Task: estimate the r²SCAN result for InPt$_{6}$Mn (P4/mmm, #123).
Answer: quadrupole coupling size (In) 19.7 MHz and highest NQR line (In) 3.28 MHz

Q: What does r2SCAN+rVV10 give for GaCd$_{2}$AgSe$_{4}$ (Cm, #8)?
A: The volume is 26.4 Å³/atom.

Q: What does r²SCAN give for IrBiSr$_{2}$O$_{6}$ (P2$_{1}$/c, #14)?
A: The mean Bader basin volume (Sr) is 16.4 Å³, the mean Bader basin volume (Bi) is 16.7 Å³, the mean Bader basin volume (Ir) is 11.5 Å³ and the mean Bader basin volume (O) is 13.6 Å³.

Q: What does r2SCAN+U give for UNa$_{2}$RbCl$_{6}$ (R3, #146)?
A: The electron mass (in the ab plane) is 20 m_e and the electron mass (along c) is 7.4 m_e.

Q: What does r²SCAN give for Sn$_{4}$Cu$_{2}$Sr$_{3}$ (C2/m, #12)?
A: The reflectance (450 nm) is 41 %, the reflectance (550 nm) is 47 %, the reflectance (633 nm) is 45 % and the reflectance (650 nm) is 44 %.

Q: What does r2SCAN+rVV10 give for CaBi2 (Cmcm)?
A: The interband ε2 (0.5 eV) is 41, the interband ε2 (0.75 eV) is 37, the interband ε2 (1 eV) is 33, the interband ε2 (1.25 eV) is 26, the interband ε2 (1.5 eV) is 23 and the interband ε2 (2 eV) is 18.

Q: What does r2SCAN+rVV10 give for C$_{13}$H$_{17}$NO$_{3}$ (P$\bar{1}$, #2)?
A: The electron density of states mass is 3.6 m_e, the effective density of conduction states at 300 K is 1.7e+20 per cm³, the distance to the next conduction band is 0.28 eV, the hole mass is 10 m_e, the hole density of states mass is 9.6 m_e and the effective density of valence states at 300 K is 7.5e+20 per cm³.

Q: What does HSE06 give for Mn$_{4}$La$_{3}$BaO$_{12}$ (Im$\bar{3}$m, #229)?
A: The computed gap of one spin is 4.53 eV.